{"compound": "intermetallic EuZn5 (20-21)", "space_group": "P6/mmm", "method": "r2SCAN+rVV10", "E_surf [J/m^2]": 1.29}
{"compound": "intermetallic FePt4", "space_group": "I4/m", "system": "neutral missing Fe atom", "method": "DFT-r2SCAN", "change in total cell magnetization due to one vacancy [μB]": -2.82}
{"compound": "BaAg3Te3", "space_group": "P63/m", "system": "(21-30) surface", "method": "DFT-r2SCAN", "work function Φ [eV]": 5.04}
{"compound": "Gd2BiO2 (gadolinium bismuth oxide)", "space_group": "I4/mmm", "method": "DFT-r2SCAN", "elongation of the equilibrium crystal shape": 1, "Wulff shape flatness": 1, "dominant facet family's share of the equilibrium crystal shape (ECS) area [%]": 50, "average surface energy γ_avg of the Wulff particle [J/m^2]": 0.83, "nanoparticle formation energy (size 5 nm) [eV per atom]": -2.720, "sphericity of the Wulff shape": 0.90}
{"compound": "Pd4Cu3Si (palladium copper silicide)", "space_group": "Fmmm", "system": "without spin polarization", "method": "DFT-r2SCAN", "E_form [eV per atom]": -0.32}
{"compound": "BeNi32N16 (beryllium nickel nitride)", "space_group": "I4/mmm", "system": "without spin polarization", "method": "DFT-r2SCAN", "cell volume per atom [Å^3/atom]": 9.3}
{"compound": "Zn4SeS3", "space_group": "I-42m", "method": "DFT-r2SCAN", "electron band mass [mₑ]": 0.18}
{"compound": "Li3AlSiO5", "space_group": "Pna21", "method": "DFT-HSE06", "theoretical lowest direct bandgap [eV]": 6.98}
{"compound": "NbCd15Hg8Se16S8", "space_group": "P1", "method": "r2SCAN+rVV10", "remark": "the magnetic order is undecided", "magnetic moment [Bohr magnetons per atom]": 0.04}
{"compound": "Li3MgAg6", "space_group": "P4mm", "method": "DFT-r2SCAN", "magnetic moment [Bohr magnetons per atom]": 0.00}
{"compound": "LuPa2O6 (lutetium protactinium oxide)", "space_group": "Immm", "system": "neutral missing O atom, in the oxygen-rich limit", "method": "DFT-r2SCAN", "formation enthalpy [eV]": 6.31}
{"compound": "Sc2TiPt3", "space_group": "Immm", "system": "(114) surface", "method": "DFT-PBEsol", "E_surf [J/m^2]": 1.73}